Computed values

| Formula | Space group | Functional | Result |
|---|---|---|---|
| Na$_6$NiI$_8$ | Fm-3m | r²SCAN+U+rVV10 | net spin moment 0.0 Bohr magnetons per atom |
| BaPd$_2$Se$_4$ | P2$_1$/m | r²SCAN+rVV10 | energy above the hull (EAH) 0.0 meV/atom; cohesive energy 4.07 eV per atom; theoretical density 6.32 g/cm3 |
| YHfAl | P4/nmm | r2SCAN | R(450 nm) 46 %; R(550 nm) 49 %; R(633 nm) 60 %; R(650 nm) 61 % |
| CsRb$_2$Tl$_3$Br$_6$ | C2/m | r²SCAN+rVV10 | hole effective mass along the c axis 1.5 m_0; b-axis hole effective mass 1.7 m_0 |
| Ba$_2$Au$_3$InGa$_4$ | P-4m2 | r2SCAN | ε$_2$ at 0.5 eV excluding the intraband (Drude) term 62; ε$_2$ at 0.75 eV excluding the intraband (Drude) term 33; ε$_2$ at 1 eV excluding the intraband (Drude) term 24; ε$_2$ at 1.25 eV excluding the intraband (Drude) term 24; ε$_2$ at 1.5 eV excluding the intraband (Drude) term 21; ε$_2$ at 2 eV excluding the intraband (Drude) term 21 |
| Ta2Ni | Fmmm | r2SCAN | mean Bader effective charge Q$_B$ of Ta 0.41 e; mean Bader effective charge Q$_B$ of Ni -0.82 e |
| La6Si2AsI3 | C2/m | r²SCAN+rVV10 | bare intraband plasma frequency ħω_p 3.02 eV; lowest bare plasma energy over all polarisations 1.79 eV; lowest plasmon energy ħω_pl 11.86 eV; solar-weighted absorptance of an optically thick sample 62 %; T$_{lum}$ (film thickness 10 nm) 57 %; width of the hyperbolic frequency range 0.52 eV |
| Na$_2$HPO$_3$ | P2$_1$/c | r2SCAN | stiffness matrix element C$_{46}$ -3.5 GPa |
| Ho$_5$Mg$_{24}$ | I-43m | r2SCAN | real relative permittivity (n² − k²) at 633 nm -18; Im(ε) at 633 nm 17 |
| Be2AgRb3F8 | P-3m1 | r2SCAN | average electron effective mass 0.75 m_0 |
| YMg$_5$Au$_2$ | Immm | r2SCAN | ε$_2$ at 0.5 eV excluding the intraband (Drude) term 50; ε$_2$ at 0.75 eV excluding the intraband (Drude) term 57; ε$_2$ at 1 eV excluding the intraband (Drude) term 34; ε$_2$ at 1.25 eV excluding the intraband (Drude) term 27; ε$_2$ at 1.5 eV excluding the intraband (Drude) term 19; ε$_2$ at 2 eV excluding the intraband (Drude) term 15 |
| TlPb$_4$Sb$_3$O$_{13}$ | R3m | r2SCAN | VB1–VB2 splitting 0.00 eV |
| Sr$_2$Ag$_2$In | C2/m | r2SCAN | resistivity–mean free path product along the worst axis 39.5 ×10⁻¹⁶ Ω m² |
| CuF2·2H2O | C2/m | r²SCAN+rVV10 | Pugh's ductility index (B/G) 2.57; longitudinal speed of sound 4.84 km/s; speed of sound (transverse waves) 2.45 km/s; v$_m$ 2.75 km/s; Θ$_D$ 408 K; κ$_{min}$ 1.3 W/m·K |
| Mg2CoTa2O8 | C2/c | HSE06 | theoretical min. direct gap 4.50 eV; theoretical E$_{gap}$ with SO coupling 4.33 eV |
| La$_2$AuO$_4$ | I4/mmm | r2SCAN | ε$_2$ at 3 eV excluding the intraband (Drude) term 0.65; ε$_2$ at 5 eV excluding the intraband (Drude) term 2.4 |
| EuZnGe | P6$_3$/mmc | r2SCAN | ΔE$_f$ -0.7 eV per atom |
| Sc$_3$AlO | Pm-3m | r2SCAN | bare plasma frequency ω$_{pl}$ 3.73 eV; root-mean-square Fermi velocity 3.72 ×10⁵ m/s; ρλ 13.3 ×10⁻¹⁶ Ω m² |
| Fe$_3$O$_2$(BO$_3$) ludwigite | Pbam | r²SCAN+U | Weiss constant θ -187 K |
| C$_3$H$_9$Li$_2$NO$_7$S | P-1 | r²SCAN+rVV10 | abs(C$_Q$) for S 2.88 MHz; highest pure quadrupole resonance frequency of sulfur 1.48 MHz |
| MnIr$_5$ | Cmmm | r2SCAN | volume scaling exponent of the magnetic moment 1.61; hydrostatic bulk modulus 306 GPa |
| K$_2$Hf(AsO$_4$)$_2$ | P-3 | r2SCAN | non-SOC r2SCAN band gap 4.99 eV |
| Ba2AgTaO6 | Fm-3m | r2SCAN | shear modulus 72.0 GPa; elastic modulus 184 GPa; lateral contraction ratio ν 0.28; theoretical density 7.70 g/cm3; hydrostatic bulk modulus 138 GPa; elastic anisotropy index Aᵁ 0.00 |
| LaPdAgSn$_2$ | I-4m2 | r2SCAN | real relative permittivity (n² − k²) at 633 nm 1.1; Im(ε) at 633 nm 14 |
| Li2PbGeSe4 | Cm | r2SCAN | energy above the hull (EAH) 0.0 meV/atom; cohesive energy 3.35 eV per atom; theoretical density 5.19 g/cm3; formation enthalpy with spin-orbit coupling -0.822 eV per atom |
| TiCl$_4$ | P2$_1$/c | r²SCAN+rVV10 shifted to the HSE06 gap | E$_{onset}$ (direct absorption, α = 1/μm) 4.66 eV; theoretical absorption threshold measured from the band-gap energy 0.03 eV; E$_{onset}$ (direct absorption, α = 10/μm) 4.71 eV; direct absorption coefficient at 589 nm 0.00 per μm; ideal solar cell efficiency η (thickness L = 0.5 μm, direct absorption) 0.0 % |
| CaLa$_2$Y$_2$ | P4/mbm | r2SCAN | closest La–Y contact distance 3.40 angstrom; shortest Ca–Ca distance 3.72 angstrom |
| Mg$_3$Pd$_4$In | I4/mmm | r2SCAN | avg. Bader vol. (Mg) 5.6 Å^3; avg. Bader vol. (Pd) 23.9 Å^3; avg. Bader vol. (In) 17.0 Å^3 |
| Ti3MoAu | Cmcm | r2SCAN | bare plasma frequency ω$_{pl}$ 2.42 eV; root-mean-square Fermi velocity 2.33 ×10⁵ m/s; ρλ 21.1 ×10⁻¹⁶ Ω m²; minimum unscreened plasma frequency 1.29 eV; highest plasma frequency ω$_p$ in any direction 3.04 eV; ρ$_{0λ}$ along the best axis 14.7 ×10⁻¹⁶ Ω m² |
| ScHfRuIr | F-43m | r2SCAN | PDOS(E$_F$) of scandium 3d orbitals per eV per atom of Sc 0.10; PDOS(E$_F$) of hafnium 5d orbitals per eV per atom of Hf 0.16; PDOS(E$_F$) of ruthenium 4d orbitals per eV per atom of Ru 0.23; PDOS(E$_F$) of iridium 5d orbitals per eV per atom of Ir 0.18 |
| TiNb2Mo6 | P-1 | r2SCAN | number of electrons in occupied 3d states per Ti atom 2.8; occupied Ti 3d band center relative to the Fermi level -1.59 eV; number of electrons in occupied 4d states per Nb atom 4.2; occupied Nb 4d band center relative to the Fermi level -2.21 eV; number of electrons in occupied 4d states per Mo atom 5.2; occupied Mo 4d band center relative to the Fermi level -2.37 eV |
| Cu$_4$O(PO$_4$)$_2$ | P-1 | r²SCAN shifted to the HSE06 gap | n$_∞$ 1.86; high-frequency relative permittivity 3.47; n(589 nm) 1.92; long-wavelength Δn 0.130; birefringence at a wavelength of 589 nm 0.155; V-number 20 |